DFT results

Formula  Symmetry  Theory  Result
ZnNbSc₂  #123  r²SCAN  interband ε2 (3 eV) 14; interband ε2 (5 eV) 7.1
ZnCa  #62  r²SCAN  interband ε2 (3 eV) 3.1; interband ε2 (5 eV) 3.3
Rh4ZnSi2  P4/mmm  r²SCAN  interband ε2 (3 eV) 11; interband ε2 (5 eV) 6.6
In₂Ag₇Mg₃  #139  r²SCAN  interband ε2 (3 eV) 9.2; interband ε2 (5 eV) 2.2
TiVCAs  P-3m1  r²SCAN  interband ε2 (3 eV) 13; interband ε2 (5 eV) 13
CuNbP₂  #62  r²SCAN  interband ε2 (3 eV) 16; interband ε2 (5 eV) 13
AgNi₄Ca  #216  r²SCAN  interband ε2 (0.5 eV) 100; interband ε2 (0.75 eV) 60; interband ε2 (1 eV) 43; interband ε2 (1.25 eV) 28; interband ε2 (1.5 eV) 25; interband ε2 (2 eV) 20
BaSrMg2  P4/mmm  r²SCAN  interband ε2 (0.5 eV) 81; interband ε2 (0.75 eV) 36; interband ε2 (1 eV) 14; interband ε2 (1.25 eV) 9.8; interband ε2 (1.5 eV) 9.3; interband ε2 (2 eV) 12
SnHfIr₂  #194  r²SCAN  interband ε2 (0.5 eV) 28; interband ε2 (0.75 eV) 40; interband ε2 (1 eV) 21; interband ε2 (1.25 eV) 15; interband ε2 (1.5 eV) 16; interband ε2 (2 eV) 17
LaSc2Zn6  P6/mmm  r²SCAN  interband ε2 (0.5 eV) 86; interband ε2 (0.75 eV) 46; interband ε2 (1 eV) 34; interband ε2 (1.25 eV) 27; interband ε2 (1.5 eV) 21; interband ε2 (2 eV) 14
Sn₃GaIn  #11  r²SCAN  interband ε2 (0.5 eV) 171; interband ε2 (0.75 eV) 124; interband ε2 (1 eV) 85; interband ε2 (1.25 eV) 56; interband ε2 (1.5 eV) 43; interband ε2 (2 eV) 25
Ru₂DySiC  #63  r²SCAN  interband ε2 (0.5 eV) 64; interband ε2 (0.75 eV) 35; interband ε2 (1 eV) 27; interband ε2 (1.25 eV) 22; interband ε2 (1.5 eV) 18; interband ε2 (2 eV) 18
Ir₂CrMo  #123  r²SCAN  interband ε2 (0.5 eV) 77; interband ε2 (0.75 eV) 58; interband ε2 (1 eV) 44; interband ε2 (1.25 eV) 38; interband ε2 (1.5 eV) 37; interband ε2 (2 eV) 36
Ga₈In₆Mg  #148  r²SCAN  interband ε2 (0.5 eV) 251; interband ε2 (0.75 eV) 125; interband ε2 (1 eV) 86; interband ε2 (1.25 eV) 70; interband ε2 (1.5 eV) 53; interband ε2 (2 eV) 26
Pt₂Pd₃Ba  #191  r²SCAN  interband ε2 (3 eV) 10; interband ε2 (5 eV) 5.9
Al₆PtSi₂  #189  r²SCAN  interband ε2 (0.5 eV) 59; interband ε2 (0.75 eV) 46; interband ε2 (1 eV) 37; interband ε2 (1.25 eV) 35; interband ε2 (1.5 eV) 35; interband ε2 (2 eV) 48
1T-NbSe2  P-3m1  r2SCAN+rVV10  interband ε2 (0.5 eV) 16; interband ε2 (0.75 eV) 15; interband ε2 (1 eV) 18; interband ε2 (1.25 eV) 15; interband ε2 (1.5 eV) 8.7; interband ε2 (2 eV) 4.5
Ti₈Ge₂C₃N₃  #164  r²SCAN  interband ε2 (0.5 eV) 76; interband ε2 (0.75 eV) 52; interband ε2 (1 eV) 40; interband ε2 (1.25 eV) 32; interband ε2 (1.5 eV) 29; interband ε2 (2 eV) 24
hexagonal niobium disilicide  -  r²SCAN  interband ε2 (3 eV) 21; interband ε2 (5 eV) 19
Ni₈Zr₃Sc  #160  r²SCAN  interband ε2 (0.5 eV) 76; interband ε2 (0.75 eV) 62; interband ε2 (1 eV) 46; interband ε2 (1.25 eV) 53; interband ε2 (1.5 eV) 51; interband ε2 (2 eV) 25
Cu₃La  #62  r²SCAN  interband ε2 (0.5 eV) 67; interband ε2 (0.75 eV) 57; interband ε2 (1 eV) 48; interband ε2 (1.25 eV) 31; interband ε2 (1.5 eV) 32; interband ε2 (2 eV) 20
La2YZrO  P4/mmm  r2SCAN+rVV10  interband ε2 (0.5 eV) 59; interband ε2 (0.75 eV) 60; interband ε2 (1 eV) 43; interband ε2 (1.25 eV) 41; interband ε2 (1.5 eV) 32; interband ε2 (2 eV) 18
SnPd₇Se₂  #139  r²SCAN  interband ε2 (3 eV) 8.8; interband ε2 (5 eV) 5.4
CoZrBN  #129  r²SCAN  interband ε2 (3 eV) 13; interband ε2 (5 eV) 7.2